Within PBEsol+SOC, an atomically thin sheet of LiBr (lithium bromide) is found to have a conduction band minimum below the vacuum level of 2.01 eV.

Within GGA-PBE, an atomically thin sheet of GeSe (germanium(II) selenide) (on the lattice of SnSe) is found to have a conduction band minimum below the vacuum level of 3.83 eV.

Within HSE, an atomically thin sheet of Y₂Te₂S (on the lattice of Bi2Te2S) is found to have a conduction band minimum below the vacuum level of 4.72 eV.

An atomically thin sheet of AlSb (aluminium antimonide) was studied in GGA-PBE, where its conduction band minimum below the vacuum level equals 4.40 eV.

A sheet of Bi2Sb2SeTe5 (+0.75% uniaxial strain along a shortest lattice vector) was studied in GGA-PBEsol, where its conduction band minimum below the vacuum level equals 4.56 eV.

Within MS2, a sheet of VAsBr (remark: doubtful) is found to have a conduction band minimum below the vacuum level of 3.85 eV.

An atomically thin sheet of tin zirconium sulfide Sn₂ZrS₆ was studied in GGA-PBEsol, where its conduction band minimum below the vacuum level equals 5.94 eV.

Within GGA-PBE, an atomically thin sheet of HgBr₂ (mercury dibromide) is found to have a conduction band minimum below the vacuum level of 4.95 eV.

Within GGA-PBEsol, an atomically thin sheet of ZnO (zinc monoxide) is found to have a conduction band minimum below the vacuum level of 3.46 eV.

An atomically thin sheet of GeP (germanium monophosphide) was studied in HSE06@PBE, where its conduction band minimum below the vacuum level equals 3.65 eV.

Within HSE, an atomically thin sheet of GaSe (gallium monoselenide) is found to have a conduction band minimum below the vacuum level of 3.44 eV.

Within SCAN, an atomically thin sheet of W₂MoTe₂SSe₃ (-0.75% biaxial strain in its plane) (remark: doubtful) is found to have a conduction band minimum below the vacuum level of 3.57 eV.

Within GGA-PBEsol, an atomically thin sheet of titanium tin sulfide TiSnS₄ (+1.2% biaxial strain in its plane) is found to have a conduction band minimum below the vacuum level of 6.34 eV.

A sheet of HfZrSeS3O2 was studied in LDA (remark: doubtful), where its conduction band minimum below the vacuum level equals 4.36 eV.

An atomically thin sheet of Ga₃P₃H₂ was studied in GGA-PBEsol (remark: doubtful), where its conduction band minimum below the vacuum level equals 2.20 eV.

Within HSE06@PBE, an atomically thin sheet of BiSbSTe₂ (remark: doubtful) is found to have a conduction band minimum below the vacuum level of 4.09 eV.

An atomically thin sheet of WSeTe was studied in GGA-PBEsol (remark: doubtful), where its conduction band minimum below the vacuum level equals 3.20 eV.

A sheet of Bi2S3 (+1% biaxial strain in its plane) was studied in HSE, where its conduction band minimum below the vacuum level equals 4.33 eV.

Within GGA-PBEsol, a sheet of MnNi2Cl6 is found to have a conduction band minimum below the vacuum level of 5.46 eV.

A sheet of BO2N (+1% uniaxial strain in its plane, at right angles to a shortest lattice vector) was studied in GGA-PBEsol (remark: doubtful), where its conduction band minimum below the vacuum level equals 7.21 eV.

Within GGA-PBE, an atomically thin sheet of PtSe₂ (platinum(IV) selenide) (on the lattice of PtS2) is found to have a conduction band minimum below the vacuum level of 4.26 eV.

An atomically thin sheet of Mg₂H₂O₃ was studied in HSE06@PBE, where its conduction band minimum below the vacuum level equals 0.89 eV.

An atomically thin sheet of Bi₂SeTe₂ was studied in r²SCAN, where its conduction band minimum below the vacuum level equals 4.43 eV.

Within r²SCAN, a sheet of AgBiCl4 is found to have a conduction band minimum below the vacuum level of 4.42 eV.

A sheet of SnSiSSe3 was studied in r2SCAN+D3(BJ) (remark: doubtful), where its conduction band minimum below the vacuum level equals 5.53 eV.

Within HSE, an atomically thin sheet of WO₂ (tungsten(IV) oxide) is found to have a conduction band minimum below the vacuum level of 4.82 eV.

Within r2SCAN+D3(BJ), an atomically thin sheet of In₂SeS (remark: doubtful) is found to have a conduction band minimum below the vacuum level of 4.36 eV.

An atomically thin sheet of SnPtS₂Se₂ (+1.6% biaxial strain in its plane) was studied in GGA-PBE, where its conduction band minimum below the vacuum level equals 4.78 eV.

An atomically thin sheet of GeBiSbS₄ was studied in GGA-PBE (remark: doubtful), where its conduction band minimum below the vacuum level equals 5.81 eV.

An atomically thin sheet of GeSb₂Te₄ (GST-124) was studied in HSE06@PBE (remark: doubtful), where its conduction band minimum below the vacuum level equals 4.47 eV.

Within GGA-PBEsol, an atomically thin sheet of Sb₂Te₃ (diantimony tritelluride) is found to have a conduction band minimum below the vacuum level of 4.31 eV.

Within revPBE, an atomically thin sheet of NiCl₂ (nickelous chloride) is found to have a conduction band minimum below the vacuum level of 5.23 eV.